Calculated properties

Q: What does DFT (r2SCAN) give for a Cu substitutional on Si (Cu_Si) in amorphous Si₄₀N₄₀O₂₀ (at.%) (averaged over sites, Fermi level at the valence band maximum, referenced to fcc Cu and bulk elemental Si) (remark: the same calculation in HSE06 failed its lab check in oxides; a learned potential made the glass)?
A: The defect formation energy E_f in the 0 charge state is 7.16 eV, the defect formation energy E_f in the -1 charge state is 7.59 eV and the defect formation energy E_f in the -2 charge state is 9.35 eV.

Q: What does r2SCAN+rVV10 give for amorphous (HfO₂)₀.₉₄₇(Al₂O₃)₀.₀₅₃ (remark: a learned potential made the glass; this method failed its lab check; its conductivities tend to be low)?
A: The 100 K thermal conductivity by the Allen-Feldman (AF) method is 0.408 W/(m K), the 150 K thermal conductivity by the Allen-Feldman (AF) method is 0.564 W/(m K), the 200 K thermal conductivity by the Allen-Feldman (AF) method is 0.686 W/(m K), the 250 K thermal conductivity by the Allen-Feldman (AF) method is 0.776 W/(m K), the 400 K thermal conductivity by the Allen-Feldman (AF) method is 0.925 W/(m K) and the 500 K thermal conductivity by the Allen-Feldman (AF) method is 0.972 W/(m K).

Q: What does r2SCAN+rVV10 give for amorphous Ge₂₃Te₃₀Se₄₇ (at.%) (remark: a learned potential made the glass)?
A: The density is 4.674 g/cc, the Young's modulus is 15.781 GPa, the average CN is 2.483, the average bond length d_avg is 2.487 Å and the formation energy is -0.090 eV/atom.

Q: What does DFT (r2SCAN) give for an Yb substitutional on Si (Yb_Si) in amorphous N₅₇.₁₄Si₄₂.₈₆ (site-to-site average) (remark: the same calculation in HSE06 failed its lab check in oxides; a learned potential made the glass)?
A: The (0/−1) defect level above the top of the valence band is 0.37 eV and the (−1/−2) defect level above the top of the valence band is 2.61 eV.

Q: What does r2SCAN+rVV10 give for amorphous (B₂O₃)₀.₅₂₃(La₂O₃)₀.₃₄₆(SiO₂)₀.₁₃₁ (remark: a learned potential made the glass)?
A: The phonon heat capacity Cv(500 K) in the harmonic approximation is 0.599 J g⁻¹ K⁻¹ and the phonon heat capacity Cv(600 K) in the harmonic approximation is 0.635 J g⁻¹ K⁻¹.

Q: What does hybrid DFT (HSE06) give for a Ga vacancy (V_Ga) in amorphous Ga₄₀O₆₀ (at.%) (site-to-site average) (remark: this method missed its lab check; a learned potential made the glass; only 3 of 6 sites gave a value)?
A: The vertical trap level above the valence band edge for q = -3 → -2 is 0.70 eV and the vertical CTL (-3 → -2) depth from the CBM is 3.04 eV.

Q: What does hybrid DFT (HSE06) give for interstitial Cl in amorphous TiO2 (remark: this method missed its lab check; a learned potential made the glass; only 3 of 6 sites gave a value)?
A: The standard deviation over sites of the vertical charge transition level above the VBM, charge -1 to 0 is 0.19 eV.

Task: estimate the r2SCAN+rVV10 result for amorphous Ge₃₁Sb₂₃Te₂₁Se₂₅ (at.%) (remark: a learned potential made the glass; its conductivities tend to be high).
Answer: κ_min (Cahill-Pohl, 300 K) 0.31 W/(m K), high-temperature limit of the Cahill-Pohl minimum thermal conductivity 0.32 W/(m K), longitudinal wave velocity 2.61 km/s and transverse sound speed cT 1.44 km/s